Hf4ZnN2 (P21/m), neutral Hf vacancy (3-fold site), 28-atom cell, from the pure elements; HSE06 hybrid DFT (remark: doubtful: it includes the strain energy of another functional's geometry); ΔEf: 2.84 eV
Ga7As5Sb2 (P1), neutral Sb vacancy (site 2 of 2), 28-atom cell, from the pure elements; DFT (PBEsol); ΔEf: 2.50 eV
SnGeSi12 (R3m), neutral Si-on-Sn antisite, 56-atom cell, from the pure elements; HSE06 hybrid DFT (remark: doubtful: it includes the strain energy of another functional's geometry); ΔEf: -0.74 eV
CHf2Zn (R-3m, #166), neutral hafnium vacancy defect, 28-atom supercell, referenced to the pure elements; r²SCAN-L (remark: doubtful: it includes the strain energy of another functional's geometry); ΔEf: 4.65 eV
AgBa3Sr3Zn2 (P31m, #157), neutral boron interstitial, 27-atom supercell, referenced to the pure elements; HSE06 hybrid DFT (remark: doubtful: it includes the strain energy of another functional's geometry); ΔEf: 1.25 eV
OY4 (Pm-3m, #221), neutral oxygen vacancy defect, 35-atom supercell, Y-rich conditions; PET-MAD-S 1.6 (machine-learned potential); ΔEf: 0.13 eV
GeSi2 (P-4m2, #115), neutral silicon vacancy defect (site 3 of 5), 48-atom supercell, Si-rich conditions; r2SCAN meta-GGA; ΔEf: 3.31 eV
I6K2LaRb (R3, #146), neutral potassium vacancy defect (site 1 of 2), 30-atom supercell, referenced to the pure elements; PET-OMat-S (machine-learned potential); ΔEf: 3.26 eV
LaRhSn3 (I4mm, #107), neutral lanthanum vacancy defect, 25-atom supercell, referenced to the pure elements; GAM (remark: doubtful: it includes the strain energy of another functional's geometry); ΔEf: 2.71 eV
ordered Hf0.2Ti0.8Te2 (P-3m1, #164), neutral titanium vacancy defect (site 1 of 2), 45-atom supercell, referenced to the pure elements; r²SCAN+D3(BJ); ΔEf: 4.29 eV
As2BaHf (P63/mmc, #194), neutral barium vacancy defect, 32-atom supercell, referenced to the pure elements; WC (remark: doubtful: it includes the strain energy of another functional's geometry); ΔEf: 3.82 eV
ordered Ta0.5Nb0.5C (P31m, #157), neutral interstitial niobium, 36-atom supercell, referenced to the pure elements; DFT-LDA (remark: doubtful: it includes the strain energy of another functional's geometry); ΔEf: -0.28 eV
ordered Zr0.25Ti1.75C (Pm, #6), neutral titanium vacancy defect (site 3 of 5), 36-atom supercell, referenced to the pure elements; DFT-LDA (remark: doubtful: it includes the strain energy of another functional's geometry); ΔEf: 4.88 eV
V6CoPd (Pm-3), neutral Pd-on-Co antisite, 32-atom cell, from the pure elements; MS-B86bl (remark: doubtful: it includes the strain energy of another functional's geometry); ΔEf: -0.11 eV
ordered Sc0.5Al0.5N (R3m, #160), neutral scandium vacancy defect (site 1 of 2), 32-atom supercell, referenced to the pure elements; AM05 (remark: doubtful: it includes the strain energy of another functional's geometry); ΔEf: 9.61 eV
AlLaZn (Pnma, #62), neutral oxygen interstitial, 24-atom supercell, referenced to the pure elements; DFT (PBEsol); ΔEf: -4.18 eV